Simulation summary

Calculations on ZrSeTe (P6_3mc) with rev-vdW-DF2 yield an E_form of -1.01 eV per atom. Calculations on AuIn2Sn2 (Aea2) (ε_biax = +3% in the (001) plane) with GGA-PBEsol yield a d_max from In to its first coordination shell of 3.549 angstrom and a lattice strain perpendicular to the (001) planes of -5.135 %. With r²SCAN, we obtain for TiTaO4 (P-421m) (-1.5% biaxial strain in the (001) plane) a total magnetic moment per atom of 0.17 Bohr magnetons per atom. With GGA-PBEsol, we obtain for PtNi5Si3 (Amm2) (ε_biax = +1.2% in the (001) plane) a density ρ of 9.041 g/cc, a nearest-neighbor distance averaged over all atoms of 2.290 angstrom and a lattice strain perpendicular to the (001) planes of -1.381 %. Calculations on fluorite-type CoSi2 (Fm-3m) ((001) biaxial strain, ε∥ = +1%, ε⊥ = 0) with MACE-MPA-0 (machine-learned potential) yield a strain-induced change in total energy of 3.219 meV atom⁻¹ and a ⟨σ∥⟩ (tension positive) of 3.849 GPa. With PET-OMAD-S (machine-learned potential), we obtain for TaNbC (P3m1) an isotropic shear modulus μ (Hill approximation) of 89.11 GPa, a VRH Young's modulus of 234.2 GPa, an elastic stiffness coefficient c11 of 384.8 GPa, an elastic stiffness coefficient c12 of 109.5 GPa, an elastic stiffness coefficient c13 of 131.9 GPa and an elastic stiffness coefficient c33 of 372.8 GPa. Calculations on PVSe2Te2 (P2/m) with LDA yield an average DOS within approximately ±0.4 eV of the Fermi level of 0.445 states/eV per atom and a largest on-site spin moment of 0.953 μB. Calculations on Pb2ZrTiO6 (P4mm) with HSE yield a calculated min. direct gap of 3.937 eV. Calculations on CdCoO2 (P-4m2) (uniaxial strain ε = -1% along [110]) with GGA-PBEsol yield a total magnetic moment per atom of 0.00 Bohr magnetons per atom. With AM05, we obtain for vacancy-ordered double perovskite Cs2SnCl6 (ε_biax = +0.75% in the (001) plane) a strain-induced change in total energy of 0.062 meV atom⁻¹ and a ⟨σ∥⟩ (tension positive) of 0.087 GPa. With GGA-PBEsol, we obtain for CrZn3As2Cl2 (Cmm2) ([010], [001] shear strain component = +6.75%) a calculated band-gap energy of 0.00 eV. Calculations on a sheet of NbWS4 (+3% biaxial strain in its plane) with r²SCAN yield an average DOS within approximately ±0.2 eV of the Fermi level of 0.354 states/eV per atom, a strain-induced change in total energy of 27.72 meV atom⁻¹ and a mean in-plane stress (σxx + σyy)/2 (negative in compression) of 4.546 N/m. Calculations on CoAg (P4/nmm) with WC yield an average DOS within approximately ±0.2 eV of the Fermi level of 0.778 states/eV per atom, a mean carrier speed at the Fermi energy of 3.636 10⁵ m/s, an electron spin polarization in an energy window around EF of -55.63 % and a largest on-site spin moment of 1.777 μB. Calculations on perovskite RbMnF3 (Pm-3m) (+2.4% biaxial strain in the (001) plane) with GGA-PBE yield a calculated band-gap energy of 2.61 eV. Calculations on a nanosheet of Mo3SnS8 with PBE+D3(BJ) (remark: doubtful) yield a WF of 5.80 eV. With GGA-PBEsol, we obtain for SrCaMg4 (P6_3mc) (ε_biax = -3% in the (0001) plane) a volume per atom of 27.9 Å³ per atom.